Simulation summary

Bi2SbO2S2F (I4mm) by r²SCAN+rVV10 → volumetric mass density 7.46 g/cc, E_coh 3.77 eV/atom